crystal	case	theory	remark	result
clean (111) surface of copper	surface Cu atom (bonded to 9 Cu, and to W of the adsorbate; level with the adsorbate-free surface's top heavy atom; one of 2 alike) beside the adsorbed product of the step W(CO)6 → W(CO)5* + CO*, adsorbed at an areal density of 1.14/nm²	r2SCAN on r2SCAN+rVV10 geometries	the product may have lower forms	Cu Bader charge (ground state) -0.06 e; Cu Bader charge (core-hole state, incl. hole charge) 0.45 e
GaAs	Cu replacing Ga next to Si replacing As, charge -1, atom: Cu with 3 As at 2.35 Å and 1 Si at 2.40 Å, part of the defect	r²SCAN	-	net Bader charge on Cu in the ground state 0.09 e